CoBr2, free-standing 2D crystal | HSEsol (remark: doubtful: the run may have ended in a false, metastable or unconverged electronic or spin state) | electron affinity 4.0 eV
GaS, free-standing 2D crystal | optB88-vdW | electron affinity 3.9 eV
VAsBr, sheet | PBE+D3(BJ) (remark: doubtful) | electron affinity 4.0 eV
InSe, free-standing 2D crystal, 2L, θ = 180°, Se atop Se | PBE+D3(BJ) | electron affinity 4.5 eV